Q: What does r2SCAN give for a Nb_Ru center in RuO2 in P4_2/mnm, no. 136 (1 out of 8)?
A: The density of states N(E) averaged over approximately EF ± 0.4 eV is 0.586 states/eV per atom.

Task: estimate the PBE result for the (11-20) facet of Si2CGe in P3m1, no. 156 (film thickness 7.1 Å).
Answer: surface energy σ 0.76 J m⁻²

Task: estimate the PET-OMat-S (machine-learned potential) result for a Nb_Hf center in HfZrTiSe6 in P3m1, no. 156 (1 out of 4) (remark: doubtful: it includes the strain energy of another functional's geometry).
Answer: substitution energy E_sub 1.84 eV

Task: estimate the PBE result for a sheet of Si2Ge4As3P3 (remark: doubtful).
Answer: E_vac − E_CBM 3.91 eV

Q: What does vdW-DF-C09 give for Sr4Ca4SnGe3 in Pm?
A: The cell volume per atom is 30.7 Å³ per atom.

Task: estimate the HSE06@PBE result for the (11-20) facet of ordered Mg0.5Zn0.5Se in R3m, no. 160 (film thickness 4.1 Å).
Answer: calculated smallest direct gap 3.644 eV

Q: What does rSCAN give for a neutral Sn vacancy in SnGeO4 in Pmn21 (24-atom cell, from the pure elements) (remark: doubtful: it includes the strain energy of another functional's geometry)?
A: The defect formation energy is 12.42 eV.

Task: estimate the PBEsol result for the (10-11) facet of NbCo6Ge6 in P6/mmm, no. 191 (film thickness 3.7 Å).
Answer: mean nearest-neighbour (NN) spacing 2.303 angstrom, height difference between the highest and lowest nuclei in the film 3.764 angstrom and shortest interatomic distance 2.219 angstrom

Task: estimate the rev-vdW-DF2 result for a sheet of SnSb2Te4 in R-3m, no. 166 (2 monolayers).
Answer: E_vac − E_CBM 4.52 eV

Task: estimate the PBE result for the (11-20) surface of InGaAl2Sb4 in R3m (4.4 Å film) (remark: doubtful: it includes the strain energy of another functional's geometry).
Answer: surface energy σ 0.36 J m⁻²

Q: What does MACE-MPA-0 (machine-learned potential) give for GeHfSiO6 in P2, no. 3?
A: The cell volume per atom is 18.3 Å³ per atom.

Task: estimate the SevenNet-l3i5 (machine-learned potential) result for Ti2Co2NiSi4 in P3m1 (remark: without LO-TO splitting).
Answer: highest-frequency Γ mode without LO–TO splitting 399 1/cm

Task: estimate the PBE result for the (110) facet of CrVO4 in I4_1md, no. 109 (film thickness 6.8 Å).
Answer: magnetization M 0.50 μB/atom

Q: What does revPBE give for a Zn_Al center (4-fold site) in LaAuAl3 in I4mm, no. 107 (1 out of 15) (remark: doubtful: it includes the strain energy of another functional's geometry)?
A: The substitution energy E_sub is 0.34 eV.

Task: estimate the PBE result for a sheet of ordered Mo0.75W0.25S2.
Answer: mean nearest-neighbour (NN) spacing 2.412 angstrom, separation of the outermost nuclei along the surface normal 3.131 angstrom, cell parameter a 6.369 angstrom, mean separation ⟨d⟩ between tungsten and its 6 closest neighbors 2.414 angstrom and mean separation ⟨d⟩ between molybdenum and its 6 closest neighbors 2.415 angstrom

Q: What does PBE give for the (001) surface of rock-salt HfN in Fm-3m (13.5 Å film) (remark: doubtful: it includes the strain energy of another functional's geometry)?
A: The surface energy σ is 1.47 J m⁻².

Task: estimate the PBE result for Ni2CdPb in P-6m2.
Answer: formation energy 0.03 eV per atom

Q: What does r2SCAN give for the (11-20) surface of BeCdZnSe3 in P3m1 (5.9 Å film)?
A: The ionization potential (IP) is 6.06 eV.

Q: What does LDA give for a sheet of FeGaCl6 in R3, no. 146 (1 monolayer) (remark: doubtful: the cells may be in different spin or electronic states, so their differences needn't come from the stated change)?
A: The E_vac − E_CBM is 6.75 eV.

Task: estimate the PBE result for an Al_Si center (site 1 of 2) in HfSnSi2O8 in I-4m2, no. 119 (1 out of 6) (remark: doubtful).
Answer: total spin magnetic moment of the cell 0.426 μB and largest atomic spin magnetic moment 0.040 μB

Task: estimate the PBE result for the (10-10) facet of Fe2Si in P-3m1, no. 164 (film thickness 10.2 Å).
Answer: mean nearest-neighbour (NN) spacing 2.369 angstrom, height difference between the highest and lowest nuclei in the film 9.122 angstrom and shortest interatomic distance 2.346 angstrom

Task: estimate the LDA result for the (110) facet of hawleyite (CdS) (film thickness 10.5 Å) (remark: doubtful: it includes the strain energy of another functional's geometry).
Answer: surface energy σ 0.51 J m⁻²

Q: What does PW91 give for the (110) facet of ordered CuIn0.5Al1.5 in Fmm2, no. 42 (film thickness 4.4 Å)?
A: The work function φ is 4.19 eV.

Task: estimate the PBEsol result for the (110) facet of ScAgCdAl in F-43m, no. 216 (film thickness 9.4 Å).
Answer: density of states N(E) averaged over approximately EF ± 0.2 eV 0.512 states/eV per atom